solid Ni(C7H14NS2)2 (C7H14NS2 has SMILES CCCN(CCC)C(=S)[S-]) (crystalline molecular solid, P-1, 2 formula units per primitive unit cell, crystallographic disorder removed in the model) was studied in r²SCAN-D4//rev-vdW-DF2 (remark: the same calculation in rev-vdW-DF2 missed its lab check on differences between like compounds), where its vibrationless sublimation energy Δ$_{sub}$E at 0 K equals 167.3 kJ mol⁻¹, its heat of sublimation at 298 K equals 164.0 kJ mol⁻¹ and its D4 dispersion correction to the static sublimation energy equals 102.6 kJ mol⁻¹.
the sublimation Al2(dmae)2Cl4(s) → Al2(dmae)2Cl4(g) (molecular crystal, space group P21/c, 2 formula units per primitive cell, hypothetical packing copied from the Ga analogue) was studied in rev-vdW-DF2 (remark: this method missed its lab check on differences between like compounds; this functional's sublimation energies depend on the pseudopotentials), where its vibrationless sublimation energy Δ$_{sub}$E at 0 K equals 151.0 kJ mol⁻¹, its heat of sublimation at 298 K equals 146.2 kJ mol⁻¹, its cohesive energy of the crystal relative to unrelaxed molecules equals 158.2 kJ mol⁻¹ and its negative of the monomer deformation energy in the crystal (−E$_{def}$) equals -7.1 kJ mol⁻¹.
Within r²SCAN+rVV10//rev-vdW-DF2, solid C9H27B3N6 (SMILES CN(C)B1N(C)B(N(C)C)N(C)B(N(C)C)N1C) (molecular crystal, sp. gr. P-1, Z(primitive) = 2) (remark: the same calculation in rev-vdW-DF2 missed its lab check on differences between like compounds) is found to have a vibrationless sublimation energy Δ$_{sub}$E at 0 K of 124.8 kJ mol⁻¹ and an estimated sublimation enthalpy ΔH$_{sub}$ at 298 K (static ΔE$_{sub}$ − 2RT) of 119.8 kJ mol⁻¹.
Within rev-vdW-DF2, solid Ir(C7H9O2)3 (C7H9O2 has SMILES CC(=O)C1=C([O-])CCC1) (molecular crystal, space group P21/c, Z = 4 in the primitive cell, hypothetical structure based on the Al analogue) (remark: this method missed its lab check on differences between like compounds; this functional's sublimation energies depend on the pseudopotentials) is found to have a vibrationless sublimation energy Δ$_{sub}$E at 0 K of 188.4 kJ mol⁻¹, an estimated sublimation enthalpy ΔH$_{sub}$ at 298 K (static ΔE$_{sub}$ − 2RT) of 183.4 kJ mol⁻¹, a cohesive energy of the crystal relative to unrelaxed molecules of 195.0 kJ mol⁻¹ and a negative of the monomer deformation energy in the crystal (−E$_{def}$) of -6.6 kJ mol⁻¹.
the sublimation Y2(C5H4Me)4(OiPr)2(s) → Y2(C5H4Me)4(OiPr)2(g) (molecular crystal, space group P21/c, 2 formula units per primitive cell) was studied in PBE0-D4//rev-vdW-DF2 (remark: the same calculation in rev-vdW-DF2 missed its lab check on differences between like compounds), where its vibrationless sublimation energy Δ$_{sub}$E at 0 K equals 147.9 kJ mol⁻¹, its estimated sublimation enthalpy ΔH$_{sub}$ at 298 K (static ΔE$_{sub}$ − 2RT) equals 142.9 kJ mol⁻¹ and its D4 dispersion correction to the static sublimation energy equals 151.2 kJ mol⁻¹.
solid Ba(C14H23)2(thf) (C14H23 has SMILES CC(C)c1cc(C(C)C)c(C(C)C)[cH-]1) (molecular crystal, space group C2/c, Z = 2 in the primitive cell, hypothetical structure based on the Sr analogue) was studied in rev-vdW-DF2 (remark: this method missed its lab check on differences between like compounds; this functional's sublimation energies depend on the pseudopotentials), where its vibrationless sublimation energy Δ$_{sub}$E at 0 K equals 188.4 kJ mol⁻¹, its estimated sublimation enthalpy ΔH$_{sub}$ at 298 K (static ΔE$_{sub}$ − 2RT) equals 183.5 kJ mol⁻¹, its cohesive energy of the crystal relative to unrelaxed molecules equals 197.6 kJ mol⁻¹ and its negative of the monomer deformation energy in the crystal (−E$_{def}$) equals -9.1 kJ mol⁻¹.
Within PBE0-D4//rev-vdW-DF2, solid Ti(C5H12N3)2(C5H5)Cl (C5H12N3 has SMILES CN(C)C(=[N-])N(C)C) (molecular crystal, sp. gr. P21/c, Z(primitive) = 4) (remark: the same calculation in rev-vdW-DF2 missed its lab check on differences between like compounds) is found to have a vibrationless sublimation energy Δ$_{sub}$E at 0 K of 139.8 kJ mol⁻¹, an estimated sublimation enthalpy ΔH$_{sub}$ at 298 K (static ΔE$_{sub}$ − 2RT) of 134.9 kJ mol⁻¹ and a D4 dispersion correction to the static sublimation energy of 144.9 kJ mol⁻¹.
solid In(C7H11N2)(Me)2 (C7H11N2 has SMILES CN(C)Cc1ccc[n-]1) (molecular crystal, space group P21/c, Z = 4 in the primitive cell, hypothetical structure based on the Al analogue) was studied in rev-vdW-DF2 (remark: this method missed its lab check on differences between like compounds; the real compound may be bridged, and far less volatile; this functional's sublimation energies depend on the pseudopotentials), where its vibrationless sublimation energy Δ$_{sub}$E at 0 K equals 99.5 kJ mol⁻¹, its estimated sublimation enthalpy ΔH$_{sub}$ at 298 K (static ΔE$_{sub}$ − 2RT) equals 94.6 kJ mol⁻¹, its cohesive energy of the crystal relative to unrelaxed molecules equals 102.9 kJ mol⁻¹ and its negative of the monomer deformation energy in the crystal (−E$_{def}$) equals -3.3 kJ mol⁻¹.
solid Mo(C20H30Si)H2 (C20H30Si has SMILES Cc1c(C)c(C)[c-]([Si](C)(C)[c-]2c(C)c(C)c(C)c2C)c1C) (molecular crystal, space group P-1, Z = 4 in the primitive cell, hypothetical structure based on the W analogue) was studied in r²SCAN-D4//rev-vdW-DF2 (remark: the same calculation in rev-vdW-DF2 missed its lab check on differences between like compounds), where its vibrationless sublimation energy Δ$_{sub}$E at 0 K equals 116.8 kJ mol⁻¹, its estimated sublimation enthalpy ΔH$_{sub}$ at 298 K (static ΔE$_{sub}$ − 2RT) equals 111.8 kJ mol⁻¹ and its D4 dispersion correction to the static sublimation energy equals 81.7 kJ mol⁻¹.
solid Cu(C9H13N2)2 (C9H13N2 has SMILES C(=C1CCC[N-]1)C1=NCCC1) (molecular crystal, sp. gr. C2/c, Z(primitive) = 4) was studied in r²SCAN+rVV10//rev-vdW-DF2 (remark: the same calculation in rev-vdW-DF2 missed its lab check on differences between like compounds), where its vibrationless sublimation energy Δ$_{sub}$E at 0 K equals 147.0 kJ mol⁻¹ and its estimated sublimation enthalpy ΔH$_{sub}$ at 298 K (static ΔE$_{sub}$ − 2RT) equals 142.0 kJ mol⁻¹.
the formation of TaCl$_{5}$(g) from 1/2 Ta$_{2}$Cl$_{10}$(s) (molecular crystal, sp. gr. C2/m, Z(primitive) = 3) was studied in rev-vdW-DF2 (remark: this method missed its lab check on differences between like compounds; this functional's sublimation energies depend on the pseudopotentials), where its vibrationless sublimation energy Δ$_{sub}$E at 0 K equals 88.9 kJ mol⁻¹ and its heat of sublimation at 298 K equals 84.0 kJ mol⁻¹.
the sublimation 1/3 In3(C2H6Sb)3(Me)6(s) → InC4H12Sb(g) (C2H6Sb has SMILES [CH3][Sb-][CH3]) (molecular crystal, space group P21/c, 4 formula units per primitive cell) was studied in r²SCAN-D4//rev-vdW-DF2 (remark: the same calculation in rev-vdW-DF2 missed its lab check on differences between like compounds), where its vibrationless sublimation energy Δ$_{sub}$E at 0 K equals 136.0 kJ mol⁻¹ and its heat of sublimation at 298 K equals 128.9 kJ mol⁻¹.